According to HSE06, the rhombohedral KBiSTe (11-20) surface (R3m) (6.4 Å film) has an electron affinity of 3.11 eV.
According to r2SCAN+SOC, a tantalum dopant on a tungsten site (next to 8 W) in cubic W3Mo (Fm-3m) (1 in 24) (remark: doubtful) has a density of states within about 0.4 eV of the Fermi level of 0.465 states/eV per atom.
According to PBEsol, a calcium dopant on a barium site in triclinic Ba2N2At (P-1) (1 in 12) has a lattice constant a of 4.390 Å, a lattice constant b of 7.269 Å, a lattice constant c of 8.673 Å, a mean distance from the doped site to its 5 nearest neighbours of 2.536 Å and a change in volume per atom of -1.755 %.
At the r2SCAN level, monoclinic HgZn2SeTe2 (Pm) shows a lattice constant a of 7.511 Å, a lattice constant b of 4.330 Å and a lattice constant c of 10.60 Å.
At the r2SCAN level, the monoclinic LaN2 (010) surface (C2/c) (4.1 Å film) shows a mean distance to the nearest neighbour of 1.651 Å, a distance between the film's outermost nuclei of 2.685 Å and a shortest distance between two atoms of 1.285 Å.
At the HISS level, monoclinic Pb6S2TeSe3 (Cm) (remark: doubtful) shows an electron effective mass of 0.16 m_e.
At the HSE06 level, the (010) surface of Cd4S3Te (Cm) (8.5 Å film) shows a calculated band gap of 2.55 eV.
At the WC level, the orthorhombic Ca2MgNi2 (100) surface (Immm) (12.4 Å film) shows a work function of 2.47 eV.
At the TPSS level, a neutral sulfur vacancy defect (next to 3 Hf) in a sheet of Hf2TiS4Se2 (27-atom cell) shows an ionization potential of 5.23 eV.
At the BLYP level, the tetragonal FeIr2Pt (100) surface (I-4m2) (7.6 Å film) shows a magnetic moment of 0.88 μB/atom.
According to r2SCAN+D3(BJ), a neutral Cu interstitial in In3GaTe2Se2 (Pm) (32-atom cell) has a calculated widest gap near the Fermi level of 0.369 eV and a calculated gap between filled and empty levels of 0.000 eV.
According to HSE06, a neutral tellurium-on-selenium antisite defect in monoclinic LaAgSeTe (P21/c) (32-atom cell) (remark: doubtful: a label or description may not fit the structure that was computed) has a mean outward shift of the defect site's first shell of neighbours of 0.144 Å.
According to HSE06, an aluminum dopant on a germanium site in monoclinic K2Cu2GeS4 (P2/c) (1 in 4) (remark: doubtful: it includes the strain energy of another functional's geometry) has a substitution energy of -1.08 eV.
According to HSE06, rhombohedral Co2ZnSn4 (R-3m) has a density of states within about 0.4 eV of the Fermi level of 0.372 states/eV per atom.
According to r2SCAN+SOC, rhombohedral InAlTe2 (R3m) has a density of states within about 0.2 eV of the Fermi level of 0.192 states/eV per atom and a mean Fermi velocity of 5.679 10⁵ m/s.
According to optB88-vdW, rhombohedral Y8PSe4S3 (R-3m) has a density of states within about 0.4 eV of the Fermi level of 0.387 states/eV per atom.